Q: What does transition-state theory on rev-vdW-DF2//r2SCAN+rVV10 give for the reaction O-H* + Ru(EtCp)2 → O-Ru(EtCp)* + EtCpH (Ru(EtCp)2 = bis(ethylcyclopentadienyl)ruthenium) at a full inhibitor layer of tris(dimethylamino)(methyl)silane (bound by SiMe(NMe2)3 + H* → SiC5H15N2* + C2H7N; 1.4 per nm²), less one molecule per cell, on amorphous SiO2 with 4.1 OH/nm² (lateral cell area 1.45 nm², under 10 Pa of gas) (remark: not checked against measurements; one patch of a glass that a learned potential made; the slab has a lower form; with estimated vibrations)?
A: The log10 of the rate coefficient for desorption of the gaseous product in s⁻¹ at 250 °C is 0.4 and the log10 γ (γ = reaction probability per collision) at 250 °C is -16.2.

Q: What does transition-state theory on rev-vdW-DF2//r2SCAN+rVV10 give for the reaction [C4H9S]* + HfCp(NMe2)3 → NMe2* + [C4H9S]Hf(C5H5)(NMe2)2 (HfCp(NMe2)3 = (cyclopentadienyl)tris(dimethylamido)hafnium) at a full inhibitor layer of butanethiol (bound by BuSH → C4H9S* + ½ H2; 6.1 per nm²) on clean W(110) surface (lateral cell area 1.48 nm², under 10 Pa of gas) (remark: not checked against measurements; an inhibitor lifts off the surface, over an unknown barrier; from a constrained structure, not a true saddle; the final products' energy is unknown; with estimated vibrations)?
A: The log10 of the net rate per site in s⁻¹ at 150 °C, for this reaction in the absence of competing ones is -106.8, the log10 of the net rate per site in s⁻¹ at 250 °C, for this reaction in the absence of competing ones is -87.8 and the log10 of the net rate per site in s⁻¹ at 350 °C, for this reaction in the absence of competing ones is -74.8.

Q: What does transition-state theory on optB88-vdW//r2SCAN+rVV10 give for the reaction RuO4 → RuO3* + O* at a full inhibitor layer of butanoic acid (bound by nPrCOOH → C4H7O2* + ½ H2; 6.3 per nm²), less one molecule per cell, on clean Ru(0001) surface (lateral cell area 1.57 nm², under 10 Pa of gas) (remark: not checked against measurements; from a constrained structure, not a true saddle; the adsorbed precursor is ionized, so this holds only at about one per cell; the inhibitors move aside, over an unknown barrier; the rate leaves out the wait in a deeper state, so may be far too fast; the top may be a constrained point on the way into the layer; with estimated vibrations)?
A: The log10 of the net rate per site in s⁻¹ at 150 °C, for this reaction in the absence of competing ones is 1.3, the log10 of the net rate per site in s⁻¹ at 250 °C, for this reaction in the absence of competing ones is 1.2 and the log10 of the net rate per site in s⁻¹ at 350 °C, for this reaction in the absence of competing ones is 1.1.

Q: What does r2SCAN+rVV10 give for the reaction Ru(dmpd)* + H2 → RuH(dmpd)* + H* (with that H on an atom that held the fragment) on amorphous HfO2 with 6.7 OH per nm², carrying the product of O-H* + Ru(dmpd)2 → O-Ru(dmpd)* + Hdmpd (1.19 nm² cell) (remark: one patch of a glass that a learned potential made; the precursor's own reaction is doubtful; the product is barely a minimum)?
A: The H-O distance of the bond formed in the reaction, in the product geometry is 1.05 Å and the Ru-H distance of the bond formed in the reaction, in the product geometry is 1.70 Å.

Q: What does transition-state theory on optB88-vdW//r2SCAN+rVV10 give for the reaction Ru(chd)(CO)3 → RuC8H7O2* + H* + CO* (in which further bonds part too; Ru(chd)(CO)3 = tricarbonyl(1,3-cyclohexadiene)ruthenium) on clean Cu(111) surface (lateral cell area 0.88 nm², under 10 Pa of gas) (remark: r2SCAN+rVV10 missed its lab check on sticking probabilities; a lower, reacted state exists)?
A: The log10[k(250 °C)/s⁻¹] for the adsorbed precursor state reacting is 1.6.

Task: estimate the transition-state theory on r2SCAN+rVV10 result for the reaction Ru(EtCp)(NC4H4) → Ru(EtCp)* + NC4H4* (Ru(EtCp)(NC4H4) = (ethylcyclopentadienyl)(pyrrolyl)ruthenium) at a full inhibitor layer of butanethiol (bound by BuSH → C4H9S* + ½ H2; 5.6 per nm²) on bare TiN(100) surface (lateral cell area 1.78 nm², under 10 Pa of gas) (remark: not checked against measurements; from a constrained structure, not a true saddle; its electronic state is in doubt; the final products' energy is unknown; the inhibitors move aside, over an unknown barrier; the reference layer relaxed to a lower form; with estimated vibrations).
Answer: log10 of the net rate per site in s⁻¹ at 150 °C, for this reaction in the absence of competing ones -79.8, log10 of the net rate per site in s⁻¹ at 250 °C, for this reaction in the absence of competing ones -64.8 and log10 of the net rate per site in s⁻¹ at 350 °C, for this reaction in the absence of competing ones -54.6

Task: estimate the transition-state theory on r2SCAN+rVV10 result for the reaction Si-H* + Mo(NtBu)2(NMe2)2 → Si-(Mo(NtBu)2(NMe2)2·H)* (Mo(NtBu)2(NMe2)2 = bis(tert-butylimido)bis(dimethylamido)molybdenum) on Si(100)-(2×1):H with one H per dimer atom (lateral cell area 2.36 nm², under 10 Pa of gas) (remark: this method missed its lab check on sticking probabilities; with estimated vibrations).
Answer: log10(A / s⁻¹) for the reaction from the adsorbed state at 250 °C 13.3 and log10[k(250 °C)/s⁻¹] for the adsorbed precursor state reacting 1.3